Computed values

In3AsSb2 [P3m1] was studied in WC, where its volume equals 33.0 Å³ per atom.